{"compound": "α-cristobalite SiO2(101) slab with a surface Cl density of 4.9 atoms/nm²", "system": "O atom (in O3; bonded to O, and to Si of the surface) of reacted O3 (turned into ClO3 (with Cl from the slab, on Si)), coverage 0.61 × 10¹⁴ cm⁻²", "method": "PBEsol ΔSCF on r2SCAN+rVV10 geometries", "remark": "its lab check passed, but had no case like this; other products may be lower; less sure, as electrons probably drifted into a level that the hole pulls down", "core-level O 1s binding energy (from the vacuum level of the adsorbate-free surface, calibrated to one measured line) [eV]": 538.29, "core-level O 1s binding-energy shift (relative to the substrate's own line) [eV]": -0.11}
{"compound": "bare (0001) surface of α-Al2O3", "system": "surface O atom (bonded to 3 Al, and to C of the adsorbate; level with the adsorbate-free surface's top heavy atom) beside intact adsorbed C2H2, coverage 0.73 × 10¹⁴ cm⁻²", "method": "r2SCAN ΔSCF on r2SCAN+rVV10 geometries", "core-level O 1s binding energy (from the vacuum level of the adsorbate-free surface, calibrated to one measured line) [eV]": 537.06, "core-level O 1s binding-energy shift (relative to the substrate's own line) [eV]": 1.72, "initial-state part of the O 1s shift (relative to the substrate's own line) [eV]": 1.49, "final-state (screening) part of the O 1s shift (relative to the substrate's own line) [eV]": 0.23}
{"compound": "monoclinic HfO2(001) after amination, with bridge-bonded NH2 at 3.8 nm⁻² and bridge-bonded OH at 3.8 nm⁻²", "system": "surface O atom (bonded to N and 2 Hf; accepting an H bond from O; 0.6 Å below the adsorbate-free surface's top heavy atom) beside reacted ClF3 (split into ClF (with no bond to the surface) and 2 × F (on Hf)), coverage 0.95 × 10¹⁴ cm⁻²", "method": "HSE06 ΔSCF on r2SCAN+rVV10 geometries", "remark": "its lab check passed, but had no case like this; the surface is metastable, as it has a lower form; other products may be lower", "core-level O 1s binding energy (from the vacuum level of the adsorbate-free surface, calibrated to one measured line) [eV]": 537.34, "core-level O 1s binding-energy shift (relative to the substrate's own line) [eV]": 2.64}
{"compound": "hydroxylated bixbyite In2O3(111) surface with 3.4 bridging OH groups per nm²", "system": "surface O atom (bonded to 2 In, and to Hf of the adsorbate; 0.4 Å below the adsorbate-free surface's top heavy atom) beside reacted Hf(NMe2)4 (turned into C8H25HfN4 (with H from the slab, on In and O)), coverage 0.56 × 10¹⁴ cm⁻²", "method": "PBEsol ΔSCF on r2SCAN+rVV10 geometries", "remark": "its lab check passed, but had no case like this; other products may be lower", "core-level O 1s binding energy (from the vacuum level of the adsorbate-free surface, calibrated to one measured line) [eV]": 533.98, "core-level O 1s binding-energy shift (relative to the substrate's own line) [eV]": -0.07}
{"compound": "hydroxylated wurtzite ZnO(0001) surface with 5.6 OH per nm² in bridge sites", "system": "surface O atom (bonded to H and 2 Zn; donating an H bond to O; 0.2 Å above the adsorbate-free surface's top heavy atom) beside intact adsorbed H2S, coverage 0.92 × 10¹⁴ cm⁻²", "method": "HSE06 ΔSCF on r2SCAN+rVV10 geometries", "remark": "its lab check passed, but had no case like this; the slab has an unscreened polarization field; the slab's own field lowers the top's lines by roughly 0.2 eV against the substrate's; at best metastable, as a reacted form is lower; a bond of the surface opens", "core-level O 1s binding energy (from the vacuum level of the adsorbate-free surface, calibrated to one measured line) [eV]": 533.33, "core-level O 1s binding-energy shift (relative to the substrate's own line) [eV]": 0.22}
{"compound": "hydroxylated monoclinic ZrO2(-111) surface (4.5 bridging OH/nm²)", "system": "surface O atom (bonded to 3 Zr, and to Si of the adsorbate; 0.8 Å below the adsorbate-free surface's top heavy atom) beside intact adsorbed Si(nPr)(OMe)3, coverage 0.75 × 10¹⁴ cm⁻²", "method": "HSE06 ΔSCF on r2SCAN+rVV10 geometries", "remark": "its lab check passed, but had no case like this; a bond of the surface opens", "core-level O 1s binding energy (from the vacuum level of the adsorbate-free surface, calibrated to one measured line) [eV]": 535.63, "core-level O 1s binding-energy shift (relative to the substrate's own line) [eV]": 1.00}
{"compound": "hexagonal La2O3 with a bare (0001) surface", "system": "surface O atom (bonded to 4 La; 0.8 Å below the adsorbate-free surface's top heavy atom) beside reacted HCOOH (split into CHO2 (on La) and H (on O)), coverage 0.83 × 10¹⁴ cm⁻²", "method": "r2SCAN ΔSCF on r2SCAN+rVV10 geometries", "remark": "its lab check passed, but had no case like this; other products may be lower; a little less sure, as it converged slowly", "core-level O 1s binding energy (from the vacuum level of the adsorbate-free surface, calibrated to one measured line) [eV]": 533.03}
{"compound": "(2×2)-O/Ru(0001) (0.25 ML, hcp hollow)", "system": "surface O atom (bonded to 2 Ru, and to Si of the adsorbate; 0.6 Å above the adsorbate-free surface's top heavy atom) beside reacted SiMeCl3 (split into CH3ClSi (on O and Ru) and 2 × Cl (on Ru)), coverage 0.99 × 10¹⁴ cm⁻²", "method": "r2SCAN ΔSCF on r2SCAN+rVV10 geometries", "remark": "its lab check passed, but had no case like this; other products may be lower", "core-level O 1s binding energy (from the Fermi level, calibrated to one measured line) [eV]": 529.90}
{"compound": "a-Si3N4 surface at coverages of 4.3 nm⁻² for NH2 and 4.3 nm⁻² for NH", "system": "O atom (in a molecule with no bond to the surface; bonded to H and C; accepting an H bond from N, donating an H bond to N) of intact adsorbed acetic acid, coverage 0.86 × 10¹⁴ cm⁻²", "method": "HSE06 ΔSCF on r2SCAN+rVV10 geometries", "remark": "its lab check passed, but had no case like this; one small patch, and a learned potential made the glass; the surface is metastable, as it has a lower form", "core-level O 1s binding energy (from the vacuum level of the adsorbate-free surface, calibrated to one measured line) [eV]": 536.88}
{"compound": "(001)-oriented anatase TiO2 after surface hydroxylation (4.7 × 10¹⁴ terminal OH groups/cm²)", "system": "surface O atom (bonded to H and Ti, and to Ga of the adsorbate; donating an H bond to O; 0.1 Å below the adsorbate-free surface's top heavy atom) beside intact adsorbed GaMe3, coverage 0.78 × 10¹⁴ cm⁻²", "method": "r2SCAN ΔSCF on r2SCAN+rVV10 geometries", "remark": "its lab check passed, but had no case like this; the real surface's full reconstruction is left out", "core-level O 1s binding energy (from the vacuum level of the adsorbate-free surface, calibrated to one measured line) [eV]": 536.53, "core-level O 1s binding-energy shift (relative to the substrate's own line) [eV]": 0.88, "initial-state part of the O 1s shift (relative to the substrate's own line) [eV]": -0.01, "final-state (screening) part of the O 1s shift (relative to the substrate's own line) [eV]": 0.89}
{"compound": "Si(100)-(2×1), with one Cl on each dimer atom", "system": "O atom (in C4H11O3P; bonded to P, and to Si of the surface) of reacted BuPO3H2 (bonded to the surface, from which Cl came loose), coverage 0.42 per nm²", "method": "r2SCAN ΔSCF on r2SCAN+rVV10 geometries", "remark": "its lab check passed, but had no case like this; other products may be lower", "core-level O 1s binding energy (from the vacuum level of the adsorbate-free surface, calibrated to one measured line) [eV]": 538.56}
{"compound": "a-InGaZnO4 functionalized with OH at 6.9 groups/nm²", "system": "O atom (in C6H17HfN2O; bonded to H and Hf) of the adsorbed product of the step O-Hf(NEtMe)3* + H2O → O-Hf(NEtMe)2(OH)* + HNEtMe (earlier: Hf(NEtMe)4 binds at O-H and loses NEtMe as HNEtMe), coverage 0.86 × 10¹⁴ cm⁻²", "method": "HSE06 ΔSCF on r2SCAN+rVV10 geometries", "remark": "its lab check passed, but had no case like this; one small patch, and a learned potential made the glass; the surface is metastable, as it has a lower form; the product may have lower forms", "core-level O 1s binding energy (from the vacuum level of the adsorbate-free surface, calibrated to one measured line) [eV]": 535.87, "core-level O 1s binding-energy shift (relative to the substrate's own line) [eV]": 1.33}